{"formula": "MgLa3Al", "case": "film, in (001) orientation,, approximately 11 Å in thickness, {110}-oriented in the parent tetragonal frame, samarium in place of the outermost lanthanum", "xc": "GGA-PBEsol", "average nearest-neighbour interatomic distance [Å]": 3.201, "vertical distance between the top and bottom atoms [Å]": 8.647, "nearest-neighbor distance between a substituted site and the rest of the film [Å]": 3.192}
{"formula": "Pt5Ni4", "sg": "I4/mmm", "case": "(110) surface, 17.0 Å film", "xc": "r²SCAN", "average nearest-neighbour interatomic distance [Å]": 2.605, "geometric slab thickness excluding atomic radii [Å]": 15.10, "minimum nearest-neighbour distance [Å]": 2.533}
{"formula": "Pb3SnS4", "sg": "C2/m", "case": "(010) surface, 6.2 Å thick layer", "xc": "r²SCAN", "average nearest-neighbour interatomic distance [Å]": 2.693, "geometric slab thickness excluding atomic radii [Å]": 4.098, "minimum nearest-neighbour distance [Å]": 2.520}
{"formula": "Ba2SrReO6", "sg": "C2/m", "case": "(010) surface, 8.9 Å thick layer", "xc": "r²SCAN", "average nearest-neighbour interatomic distance [Å]": 2.117, "geometric slab thickness excluding atomic radii [Å]": 8.338, "minimum nearest-neighbour distance [Å]": 1.791}
{"formula": "AuZn5", "sg": "P2_1/m", "case": "(010) surface, 12.0 Å thick layer", "xc": "r²SCAN", "average nearest-neighbour interatomic distance [Å]": 2.590, "geometric slab thickness excluding atomic radii [Å]": 10.58, "minimum nearest-neighbour distance [Å]": 2.541}
{"formula": "VS", "sg": "Pnma", "case": "(110) surface, 5.5 Å thick layer", "xc": "r²SCAN", "remark": "doubtful", "average nearest-neighbour interatomic distance [Å]": 2.346, "geometric slab thickness excluding atomic radii [Å]": 6.136, "minimum nearest-neighbour distance [Å]": 2.309}
{"formula": "MgCuAs", "sg": "P63mc", "case": "(11-20) surface, 8.2 Å film", "xc": "GGA-PBEsol", "average nearest-neighbour interatomic distance [Å]": 2.485, "geometric slab thickness excluding atomic radii [Å]": 6.369, "minimum nearest-neighbour distance [Å]": 2.416}
{"formula": "WNi2", "case": "(110) film, about 11 Å thick ({111} on the underlying cubic axes), with Fe for the outermost Ni", "xc": "GGA-PBEsol", "average nearest-neighbour interatomic distance [Å]": 2.514, "vertical distance between the top and bottom atoms [Å]": 8.473, "nearest-neighbor distance between a substituted site and the rest of the film [Å]": 2.508}
{"formula": "CaRuSn", "case": "(100) film, about 9 Å thick (on the ordered crystal's own axes), with Sr for the outermost Ca", "xc": "GGA-PBEsol", "average nearest-neighbour interatomic distance [Å]": 2.729, "vertical distance between the top and bottom atoms [Å]": 7.274, "nearest-neighbor distance between a substituted site and the rest of the film [Å]": 3.115}
{"formula": "BaAgBiTe3", "sg": "P2_1/m", "case": "(010) surface, 4.5 Å thick layer", "xc": "HSE", "average nearest-neighbour interatomic distance [Å]": 2.916, "geometric slab thickness excluding atomic radii [Å]": 3.346, "minimum nearest-neighbour distance [Å]": 2.797}
{"formula": "MgNiP", "sg": "P4/nmm", "case": "(100) surface, 5.6 Å thick layer", "xc": "r²SCAN", "average nearest-neighbour interatomic distance [Å]": 2.381, "geometric slab thickness excluding atomic radii [Å]": 4.009, "minimum nearest-neighbour distance [Å]": 2.222}
{"formula": "Rh3Cu", "sg": "I4/mmm", "case": "(100) surface, 7.5 Å thick layer", "xc": "r²SCAN", "average nearest-neighbour interatomic distance [Å]": 2.601, "geometric slab thickness excluding atomic radii [Å]": 5.623, "minimum nearest-neighbour distance [Å]": 2.591}